rev-vdW-DF2//r²SCAN+rVV10 predicts that the reaction SiH2Cl2(g) → SiHCl2* + H* (dissociative adsorption) at the two atoms of one dimer (bare Si and bare Si) on clean Si(001) 2×1 (2.36 nm² supercell) (remark: not checked against measurements) has an adsorption energy prior to reaction, negative for binding of -0.49 eV.
HSE06-D3(BJ)//r²SCAN+rVV10 with a CCSD(T) cluster correction gives the reaction O-Si(SiCl3)Cl2* + H2O → O-SiCl2(OH)* + SiHCl3 (co-reactant's ligand exchange; following O-H* + Si2Cl6 → O-Si(SiCl3)Cl2* + HCl; the grafted Si is bonded to one O of the surface; SiCl3 = trichlorosilyl) on hydroxylated α-cristobalite SiO₂(101) (single silanols, 4.9 OH/nm²) (cell area 1.63 nm²) (remark: not checked against measurements) an adsorption energy prior to reaction (negative values indicate binding) of -0.67 eV.
RPBE//r²SCAN+rVV10 predicts that the ligand transfer F* + TiCl4 → Cl* + TiFCl3, which hands Cl to a top Hf atom (originally bonded to 5 F and 3 O; already with 2 Cl in place of as many F; already 2.8 Å from its original site) on m-HfO₂(1̄11) fluorinated to 18.3 F per nm² (1.31 nm² supercell) (remark: not checked against measurements; a ligand has nearly transferred in the adsorbed state; the starting surface has a lower form; the surface is metastable, as it has a lower form) has a pre-reaction adsorption energy, negative for a bound state of 0.97 eV.
r²SCAN+rVV10 gives the reaction N-ZrCl(NH2)2* + NH3 → N-Zr(NH2)3* + HCl (co-reactant's ligand exchange; following N-H* + ZrCl4 → N-ZrCl3* + HCl and then N-ZrCl3* + NH3 → N-ZrCl2(NH2)* + HCl and then N-ZrCl2(NH2)* + NH3 → N-ZrCl(NH2)2* + HCl; the grafted Zr is bonded to one N and three NH2 of the surface) on β-Si₃N₄(0001) terminated with 6.0 NH₂ and 6.0 NH groups per nm² (cell area 1.50 nm²) (remark: not checked against measurements) an adsorption energy prior to reaction (negative values indicate binding) of -0.49 eV, a final-state energy with the by-product desorbed, referenced to the isolated reactants of 1.71 eV, an E(separated products) − E(separated reactants) at the best site found of 1.63 eV, a ΔE (separated reactants → adsorbed products, before desorption) of -0.20 eV and an energy change on desorption of the product molecule (adsorbed → gas) of 1.91 eV.
r²SCAN+rVV10 predicts that the etch step CH3F(g) → CH3 (on 1 P) + F (on 1 In) (CH3F breaking its C-F bond) on clean InP(110) surface (1.47 nm² supercell) (remark: not checked against measurements) has a pre-reaction adsorption energy, negative for a bound state of -0.49 eV and a ΔE from the separated reactants to the product of -1.64 eV.
rev-vdW-DF2//r²SCAN+rVV10 predicts that the reaction Ga(C2H5)3(g) → Ga(C2H5)2* + C2H5* (dissociative adsorption; Ga(C2H5)2 goes to the As atom and C2H5 to the Ga atom) at two bonded surface atoms (bare Ga and bare As) on adsorbate-free GaAs(110) (1.35 nm² supercell) (remark: not checked against measurements) has an adsorption energy prior to reaction, negative for binding of -1.07 eV and a ΔE_rxn from the separated reactants to the product of -1.35 eV.
r²SCAN+rVV10 predicts that the reaction OH* + NH3 → NH2* + H2O (surface group's replacement) on hydroxylated hexagonal La₂O₃(0001) at a coverage of 10.0 OH per nm² (1.20 nm² supercell) (remark: not checked against measurements) has an adsorption energy prior to reaction, negative for binding of -0.61 eV and an energy of the separated products relative to the separated reactants, at the best site found of 0.91 eV.
rev-vdW-DF2//r²SCAN+rVV10 gives the reaction OH* + H2O2 → OOH* + H2O (surface group's replacement) on hydroxyl-terminated β-Ga₂O₃(010), 5.8 terminal OH and 5.8 bridging OH per nm² (1.37 nm² supercell) (remark: not checked against measurements) an adsorption energy prior to reaction, negative for binding of -0.92 eV, an energy change on going from the separated reactants to the separated products of 0.36 eV, an energy of the separated products relative to the separated reactants, at the best site found of -0.14 eV, a reaction energy ΔE, separated reactants → adsorbed products (before desorption) of -0.78 eV and an energy needed to release the adsorbed product into the gas phase of 1.14 eV.
RPBE//r²SCAN+rVV10 gives the etch step (*NH)(*O)SiF2 + HF(g) → (*NH)SiF3 + *OH (HF breaking the Si-O back bond, with a neighbouring group of the surface as the proton's relay; once the site has reacted with 1 HF) on amorphous Si2N2O with 1.7 NH2, 3.4 OH and 3.4 NH per nm² (at the Si that starts bonded to F at 1.58, F at 1.60, O at 1.62 and N at 1.68 Å, whose 1.62 Å bond breaks, 1.18 nm² cell) (remark: not checked against measurements; one patch of a glass that a learned potential made; one site of one small amorphous model; the surface is metastable, as it has a lower form) a pre-reaction adsorption energy (negative = favorable) of -0.67 eV and a product energy relative to the separated reactants at the best site found of -0.83 eV.
HSE06-D3(BJ)//r²SCAN+rVV10 gives the reaction AlCH3(g) + H* → AlH(CH3)* (insertion in a surface bond) at a surface C atom at a step's edge on H-covered 4H-SiC(0001) with bilayer steps (2.62 nm² cell) (remark: not checked against measurements) an adsorption energy prior to reaction, negative for binding of -0.48 eV and a ΔE_rxn from the separated reactants to the product of -1.47 eV.
ωB97M-V//r²SCAN+rVV10 gives the reaction OH* + NH3 → NH2* + H2O (surface group's replacement) on hydroxylated wurtzite ZnO(0001), with 5.6 bridging OH per nm² (1.08 nm² cell) (remark: not checked against measurements; the polar slab has an unscreened field) an adsorption energy prior to reaction, negative for binding of -1.03 eV.
ωB97M-V//r²SCAN+rVV10 predicts that the reaction PH3(g) + Cl* → PH2* + HCl(g) (exchange with a surface group; the two bonds swap partners) at a surface Ge atom on Ge(110):Cl (1.36 nm² supercell) (remark: not checked against measurements; includes the strain of a crowded layer) has an adsorption energy prior to reaction, negative for binding of -0.21 eV, an energy change on going from the separated reactants to the separated products of 0.02 eV, a reaction energy ΔE, separated reactants → adsorbed products (before desorption) of -0.19 eV and an energy needed to release the adsorbed product into the gas phase of 0.21 eV.
RPBE//r²SCAN+rVV10 gives the etch step HBr(g) → Br (on 1 Zr) + H (on 1 O), with the surface's Zr-F and Zr-F formed, and O-Zr and Zr-F parted (HBr splitting its H-Br bond, starting over Zr and O) on m-ZrO₂(1̄11) with a fluorinated surface holding 18.0 F atoms per nm² (cell area 1.33 nm²) (remark: not checked against measurements; the surface is metastable, as it has a lower form) a pre-reaction adsorption energy (negative = favorable) of 0.25 eV and a reaction energy ΔEr (product relative to isolated reactants) of 1.46 eV.
RPBE//r²SCAN+rVV10 predicts that the reaction GeH4(g) + H* → GeH3* + H2(g) (exchange with a surface group; the molecule's H atom bonds to the surface group's H atom, and the rest of the molecule stays on the surface) at a surface In atom on H-passivated InN(0001) (0.75 ML H coverage, 1.30 nm² surface cell) (remark: not checked against measurements) has an adsorption energy prior to reaction, negative for binding of -0.05 eV, an energy change on going from the separated reactants to the separated products of -0.20 eV, a reaction energy ΔE, separated reactants → adsorbed products (before desorption) of -0.14 eV and an energy needed to release the adsorbed product into the gas phase of -0.06 eV.
rev-vdW-DF2//r²SCAN+rVV10 predicts that the reaction O-SiH2(NEt2)* + H2O → O-SiH2(OH)* + HNEt2 (co-reactant's ligand exchange; following O-H* + SiH2(NEt2)2 → O-SiH2(NEt2)* + HNEt2; the grafted Si is bonded to one O of the surface) on hydroxylated α-Al₂O₃(0001), with 15.3 bridging OH per nm² (cell area 1.37 nm²) (remark: not checked against measurements) has an adsorption energy prior to reaction (negative values indicate binding) of -0.64 eV, a final-state energy with the by-product desorbed, referenced to the isolated reactants of -0.29 eV, an E(separated products) − E(separated reactants) at the best site found of -0.35 eV, a ΔE (separated reactants → adsorbed products, before desorption) of -0.85 eV and an energy change on desorption of the product molecule (adsorbed → gas) of 0.56 eV.
HSE06-D3(BJ)//r²SCAN+rVV10 predicts that the reaction TiCl4 → TiCl3* + Cl* (dissociative adsorption) on monolayer MoS2, with one top S in 16 missing (1.40 nm² cell) (remark: not checked against measurements) has an adsorption energy prior to reaction, negative for binding of -0.79 eV and an energy of the product at the best site found, relative to the separated reactants of -0.81 eV.
RPBE//r²SCAN+rVV10 gives the etch step HF(g) → F (on 1 Ti) + H (on 1 O), with the surface's Ti-F formed (HF splitting its H-F bond, starting over Ti and O) on fluorinated anatase-phase TiO₂(001) with 4.7 nm⁻² of terminal F (1.28 nm² supercell) (remark: not checked against measurements) a pre-reaction adsorption energy, negative for a bound state of 0.09 eV and a ΔE from the separated reactants to the product of -0.07 eV.
r²SCAN+rVV10 predicts that the ligand transfer F* + HBr → Br* + HF, which hands Br to a top Al atom (originally bonded to 5 F) on fivefold-coordinated site on the α-AlF₃ (011̄2) surface (1.92 nm² supercell) (remark: not checked against measurements) has a pre-reaction adsorption energy, negative for a bound state of -1.02 eV.
r²SCAN+rVV10 gives the etch step CH3F(g) → CH3 (on 1 O) + F (on 2 Sr), with the surface's Ti-O parted (CH3F breaking its C-F bond) on bare (001) face of tetragonal-phase SrTiO₃, terminated by a SrO plane (1.21 nm² supercell) (remark: not checked against measurements) a pre-reaction adsorption energy, negative for a bound state of -0.45 eV and a ΔE from the separated reactants to the product of -1.71 eV.
ωB97M-V//r²SCAN+rVV10 predicts that the ligand transfer F* + Zn(CH3)2 → CH3* + ZnF(CH3), which hands CH3 to a top Zr atom (originally bonded to 6 F) on β-ZrF₄ (1̄11) facet (1.80 nm² supercell) (remark: not checked against measurements) has a pre-reaction adsorption energy, negative for a bound state of -0.54 eV, an energy change of reaction, separated reactants to products after desorption of 1.33 eV, a reaction energy before product desorption, relative to the separated reactants of 0.09 eV and an energy of the desorbed gaseous product relative to its adsorbed state of 1.24 eV.
r²SCAN+rVV10 predicts that the reaction H2S → SH* + H* (dissociative adsorption) on W(110)-(2×1)-O surface (0.5 ML, threefold hollow sites) (1.13 nm² supercell) (remark: not checked against measurements) has an adsorption energy prior to reaction, negative for binding of -0.77 eV, a ΔE_rxn from the separated reactants to the product of -2.11 eV and an energy of the product at the best site found, relative to the separated reactants of -2.19 eV.
r²SCAN+rVV10 predicts that the etch step (*Ge)2(*SiH)Ge• + CF3I(g) → (*Ge)2(*SiH)GeI + CF3(g) (the dangling bond taking I from CF3I) on Si₀.₅Ge₀.₅(100)-2×1 with one H saturating the dangling bond of each dimer atom (cell area 1.22 nm²) (remark: not checked against measurements; one random arrangement of the alloy) has a pre-reaction adsorption energy (negative = favorable) of -0.34 eV, a ΣE(isolated products) − ΣE(isolated reactants) of -0.43 eV, an energy of the adsorbed products relative to the separated reactants of -0.57 eV and an energy required to desorb the volatile reaction product of 0.14 eV.
rev-vdW-DF2//r²SCAN+rVV10 gives the reaction H2 → H* + H* (dissociative adsorption) on m-WO₃(001) (clean) (1.08 nm² supercell) (remark: not checked against measurements) an adsorption energy prior to reaction, negative for binding of -0.13 eV and a ΔE_rxn from the separated reactants to the product of 0.89 eV.